Calculated properties

Calculations on AlB$_3$N$_4$ in Imm2, orthorhombic (under 6 GPa pressure) with GFN1-xTB (tight binding) (remark: doubtful: the gap is so narrow that the bands may be inverted) yield an electron effective mass m* of 0.56 m₀.

Calculations on 2H-AlN (uniaxial ε_[0001] = +1%, ε$_⊥$ = 0) with r²SCAN yield an electron effective mass m* of 0.31 m₀.

With GGA-PBE, we obtain for Y$_2$ZrO$_5$ in C2/c, monoclinic an electron effective mass m* of 2.44 m₀.

Calculations on Zn2Ga3AlO8 in R-3m (+0.75% biaxial strain in the (0001) plane) with GGA-PBE yield an electron effective mass m* of 0.26 m₀.

With LDA, we obtain for YScInN$_3$ in P3m1, trigonal an electron effective mass m* of 0.45 m₀.

With TPSS, we obtain for Zn$_5$S$_4$Se in Imm2, orthorhombic an electron effective mass m* of 0.16 m₀.

With rev-vdW-DF2, we obtain for orthorhombic SnSe in Pnma, orthorhombic an electron effective mass m* of 0.15 m₀.

Calculations on Pb3S2Se in Cmcm with GGA-PBE yield an electron effective mass m* of 0.15 m₀.